Se on O's site in WO3 [P21/c] (on the 4e site with 2 W neighbours at a mean 1.97 Å) was studied in r2SCAN with HSE06 band edges (remark: a lower state may be missing; not converged with the cell's size; a charge may not be stable; the host's gap is unsure), where its (+4/+2) charge transition level above the VBM equals 2.31 eV and its (+4/+2) charge transition level below the CBM equals 0.80 eV.
Within DD-r2SCAN, V_{In}-Si_{In} in CuAu-I ordered In0.5Ga0.5As [P-4m2, no. 115] (ordered alloy, ground-state structure in each charge state) (remark: not checked against measurements) is found to have a (−1/−2) charge transition level above the VBM of 0.48 eV, a ∂(ε(-1/-2) − E_VBM)/∂P of 7 meV/GPa and a shift per unit pressure of the (-1/-2) trap depth measured from the conduction band edge, E_C − E_T of 92 meV/GPa.